Calculated properties

With DFT-HSE06, we obtain for Ru on Hf's site in monoclinic HfO2 in P21/c (net spin 1 μB at charge -3 and 0 μB at charge -4, in a metastable form at charge -3) (remark: one charge is never the lowest (negative U); a lower electronic state was found; the carrier changes its orbital on the way; one vibration describes it poorly; such barriers missed their lab check, and real ones can be far lower) a classical thermal barrier for electron capture from the 1D configuration-coordinate model, starting charge state -3 of 0.25 eV and an E$_{b}$ (Marcus), electron capture, q = -3 of 0.09 eV.